Computed values

## W at the Σ9 (221)[1-10] symmetric tilt grain boundary in fcc Ir, one solute atom per 0.89 nm²
DFT (PBEsol) results
remark: the same calculation in r2SCAN missed its lab check
E_seg,min (from a bulk Ir substitutional site, negative if bound): -0.20 eV